Computed values

formula  space group  case  functional  remark  result  expt.
RbCuC₂  P4₂/mmc  boron atom occupying a carbon lattice site (B_C), substitution level 1/16  r2SCAN+rVV10  doubtful: the cell isn't fully relaxed  substitution energy 2.22 eV  -
Zr₂S  P3̄m1  (112̄0) facet, slab thickness = 14.1 Å  PBEsol  -  surface energy 1.81 J/m²  -
ordered Ga₀.₂Al₀.₈N  Cm  neutral interstitial fluorine atom (Fᵢ), 50-atom supercell, referenced to the pure elements  HSE06  doubtful: it includes the strain energy of another functional's geometry  defect formation energy 2.02 eV  -
Ti₂WAl  P4/mmm  -  vdW-DF3-opt1  -  density of states within about 0.4 eV of the Fermi level 0.671 states/eV per atom  -
Ti₂CoGa  P4/mmm  (110) facet, slab thickness = 5.9 Å  r2SCAN+rVV10  -  density of states within about 0.2 eV of the Fermi level 0.763 states/eV per atom  -
Sr₂NF  Fd3̄m  (001) facet, slab thickness = 7.9 Å  r2SCAN+D4  -  electron affinity 1.40 eV  -
BaScV2O8  P-3m1  neutral O vacancy (1-fold site), 36-atom cell  r2SCAN  -  mean outward shift of the defect site's first shell of neighbours -0.178 Å; largest shift of a host atom 2.393 Å  -
Ti₂Ta₂AlC₃  P3m1  oxygen atom occupying a carbon lattice site (O_C) (site 4 of 6), 16.7% O substitution  PBEsol  -  density of states within about 0.4 eV of the Fermi level 0.349 states/eV per atom  -
Ba2MgAu4Si3  P-4m2  -  HISS  -  density of states within about 0.4 eV of the Fermi level 0.317 states/eV per atom  -
BeHg3S4  P-43m  -  PBEsol  -  highest zone-centre vibration of the computed cell 480.5 cm⁻¹; Poisson's ratio (Hill average) 0.348; longitudinal speed of sound in a polycrystal 3.757 km/s; transverse speed of sound in a polycrystal 1.812 km/s; elastic Debye temperature 216.6 K  -
TiCu2Al  Fm-3m  Ge substituting for Al, 1 in 8  PBEsol  -  density of states within about 0.4 eV of the Fermi level 0.489 states/eV per atom  -
α-TeO₂  -  (101) facet, slab thickness = 8.1 Å  HSE06  doubtful: it includes the strain energy of another functional's geometry  surface energy 0.29 J/m²  -
TaRuCoGa  F4̄3m  (110) facet, slab thickness = 4.3 Å  PBEsol  -  surface energy 2.18 J/m²  -
TiSi  Cmcm  (010) facet, slab thickness = 14.0 Å  vdW-DF2  -  computed band gap 0.00 eV  bulk TiSi (Pnma): band gap = 0 eV (metallic, no gap)
SrHgO₂  R3̄m  (112̄0) facet, slab thickness = 11.5 Å  HSE06  -  electron affinity 1.76 eV  -
delafossite AgAlO₂  R3̄m  tantalum atom occupying a silver lattice site (Ta_Ag), substitution level 1/7  r2SCAN  doubtful: differences from other cells or methods may come from unequal k-meshes, smearings or other settings  largest spin moment on one atom 0.657 μB  -